Computed values

| Compound | Space group | Case | Theory | Remark | Substitution energy [eV] |
|---|---|---|---|---|---|
| FeGe2 | I4/mcm | Ni substituting for Fe, 1 in 8 | r2SCAN+rVV10 | doubtful: it includes the strain energy of another functional's geometry | -0.10 |
| Heusler MnCo2Si | - | Au substitutional on Mn, on 1 of 8 sublattice sites | r2SCAN+rVV10 | - | 2.86 |
| NbV2 | #227 | W substitutional on Nb, on 1 of 8 sublattice sites | HSE06 | doubtful: it includes the strain energy of another functional's geometry | -0.30 |
| Ga7Te10 | R32 | Pt substituting for Te (site 3 of 5), 1 in 20 | r2SCAN+SOC | doubtful: it includes the strain energy of another functional's geometry | 1.12 |
| La3ScZn4 | P4/mmm | Ti substituting for Sc, 1 in 4 | TM | doubtful: it includes the strain energy of another functional's geometry | 0.43 |
| orthorhombic ZnGeN2 | Pna21 | V substituting for Ge, 1 in 8 | PBEsol | - | -0.61 |
| γ-Ti3O5 | - | B substitutional on O (site 1 of 3), on 1 of 20 sublattice sites | SevenNet-0 (machine-learned potential) | - | 6.56 |
| NaCNS | #62 | Cl substitutional on S, on 1 of 8 sublattice sites | mBEEF | doubtful: it includes the strain energy of another functional's geometry | 1.28 |
| HfTi3O8 | #71 | F substitutional on O (site 2 of 3), on 1 of 32 sublattice sites | r²SCAN | doubtful | -0.54 |
| Sc5Si3 | #193 | Hf substitutional on Sc (8-fold site), on 1 of 30 sublattice sites | r2SCAN+SOC | doubtful: it includes the strain energy of another functional's geometry | 0.26 |
| Ga2Al2AsSb3 | #6 | Ge substitutional on Ga (site 4 of 4), on 1 of 8 sublattice sites | MACE-MPA-0+D3(BJ) (machine-learned potential) | - | 0.82 |
| MoIrSi | #62 | As substitutional on Si, on 1 of 8 sublattice sites | OFR2 | doubtful: it includes the strain energy of another functional's geometry | 1.20 |
| Ba2Pd4SbBi3 | C222 | Cd substituting for Pd (site 2 of 3), 1 in 12 | HSE06 | - | 0.60 |
| Mg3Y3PdGa2 | #157 | Ca substitutional on Y, on 1 of 9 sublattice sites | PBEsol | - | 0.67 |
| Cd2SeTe | Cm | Zn substituting for Cd (site 3 of 4), 1 in 16 | r²SCAN | - | 0.06 |
| CoCuIn3 | #156 | Al substitutional on In (next to 3 Co and 3 Cu), on 1 of 18 sublattice sites | PET-OMat-S (machine-learned potential) | - | -0.60 |
| Rh5PtAl6 | #12 | Sn substitutional on Al (next to 6 Al, 1 Pt and 7 Rh), on 1 of 18 sublattice sites | r²SCAN | - | 2.20 |
| WVS2Se2 | #1 | Bi substitutional on S (site 4 of 4), on 1 of 8 sublattice sites | SevenNet-l3i5 (machine-learned potential) | doubtful: it includes the strain energy of another functional's geometry | 2.00 |
| Au3TaSe4 | #215 | vanadium substitutional on Ta, on 1 of 4 sublattice sites | HSE06 | doubtful: it includes the strain energy of another functional's geometry | 0.79 |
| Hf2Pd9Sn | #123 | Ta substitutional on Hf, on 1 of 4 sublattice sites | HSE06 | - | 1.99 |
| ZrTi5C6 | #123 | N substitutional on C (site 3 of 4), on 1 of 24 sublattice sites | HSE06 | - | -2.62 |
| MnFeAl2 | #119 | Ga substitutional on Al (site 2 of 2), on 1 of 18 sublattice sites | PBEsol | - | 0.17 |
| MgAl6HfN8 | #12 | In substitutional on Al (site 1 of 3), on 1 of 12 sublattice sites | PET-MAD-S 1.6+D3(BJ) (machine-learned potential) | - | 4.37 |
| Sr2Pd3 | #15 | Ta substitutional on Sr, on 1 of 12 sublattice sites | r2SCAN+rVV10 | doubtful: it includes the strain energy of another functional's geometry | 3.16 |
| Nb9Mo7 | #221 | Sn substitutional on Nb (next to 7 Mo and 1 Nb), on 1 of 18 sublattice sites | MACE-MPA-0 (machine-learned potential) | - | 0.63 |
| Pd9In2Sb | #123 | Zn substitutional on In, on 1 of 8 sublattice sites | PET-OMat-S (machine-learned potential) | - | 0.60 |
| AgCu2O4 | #15 | Pt substitutional on Cu, on 1 of 8 sublattice sites | PET-OMAD-S (machine-learned potential) | - | 0.04 |
| Zr2IrCo | P4/mmm | Nb substituting for Zr, 1 in 16 | r²SCAN | not the ground state | 0.95 |
| ZrAuGa | #62 | Pb substitutional on Ga, on 1 of 8 sublattice sites | MACE-MPA-0+D3(BJ) (machine-learned potential) | - | 1.51 |
| LiNbO3-type NiTiO3 | - | As substitutional on O, on 1 of 24 sublattice sites | BEEF-vdW | not the ground state; doubtful: it includes the strain energy of another functional's geometry | 6.08 |
| CaYSn2 | #123 | Ge substitutional on Sn, on 1 of 16 sublattice sites | r2SCAN+D3(BJ)-ATM+SOC | doubtful: it includes the strain energy of another functional's geometry | 0.26 |
| BeAs2 | #15 | P substitutional on As (site 2 of 5), on 1 of 16 sublattice sites | mBEEF | - | 0.00 |